At the r²SCAN level, a Ga atom (neighbours O at 1.82, 1.85 and 1.87 Å; nearest metal Zn at 2.88 Å; 1.65 Å from the defect) with the most spin in its sphere at an O vacancy (charge +1; the missing O was bonded to 1 In and 2 Ga; nearest metals Ga at 1.7 Å, In at 2.2 Å, Ga at 2.5 Å, Zn at 3.0 Å and Ga at 3.5 Å) in amorphous InGaZnO4 of low density (5.53 g/cm³) (remark: not checked against measurements; a learned potential made the glass; it may ionize in a larger cell; this method's Ga and In couplings were 30 to 70% too small in two measured radicals; the isotropic part lacks core polarization; this form is never the stable one in HSE06) shows a ⁶⁹Ga isotropic hyperfine coupling constant of 1802 MHz, a ⁶⁹Ga principal HFCC (smallest in magnitude) of 1738 MHz, a principal ⁶⁹Ga hyperfine coupling constant of intermediate magnitude of 1740 MHz and a principal ⁶⁹Ga hyperfine coupling constant of largest magnitude of 1928 MHz.

According to r²SCAN, a Ga atom (neighbours O at 1.83, 1.89 and 1.90 Å; nearest metal Ga at 3.22 Å; 1.85 Å from the defect) with the most spin in its sphere at an O vacancy (charge +1; the missing O was bonded to 1 Ga and 2 Zn; nearest metals Ga at 1.9 Å, Zn at 2.3 Å, Zn at 2.5 Å, Ga at 3.3 Å and Ga at 3.5 Å) in amorphous Ga-Zn-O with Ga:Zn = 5:1 (remark: not checked against measurements; a learned potential made the glass; this method's Ga and In couplings were 30 to 70% too small in two measured radicals; the isotropic part lacks core polarization; this form is never the stable one in HSE06) has a ⁶⁹Ga isotropic hyperfine coupling constant of 2440 MHz, a ⁶⁹Ga principal HFCC (smallest in magnitude) of 2370 MHz, a principal ⁶⁹Ga hyperfine coupling constant of intermediate magnitude of 2371 MHz and a principal ⁶⁹Ga hyperfine coupling constant of largest magnitude of 2579 MHz.

At the LAK on r²SCAN geometries level, a Ga atom (neighbours O at 1.83, 1.83, 1.88 and 1.90 Å; nearest metal Ga at 2.99 Å; 2.45 Å from the defect) at interstitial H (charge 0; as unbonded H; nearest metals Ga at 2.4 Å, Ga at 2.4 Å, Ga at 2.5 Å, Ga at 2.7 Å and Ga at 3.0 Å) in amorphous Ga2O3 (remark: a learned potential made the glass; the isotropic part lacks core polarization; this form is never the stable one in HSE06) shows a ⁶⁹Ga isotropic hyperfine coupling constant of -50.9 MHz, a ⁶⁹Ga principal HFCC (smallest in magnitude) of -49.7 MHz, a principal ⁶⁹Ga hyperfine coupling constant of intermediate magnitude of -51.1 MHz and a principal ⁶⁹Ga hyperfine coupling constant of largest magnitude of -51.9 MHz.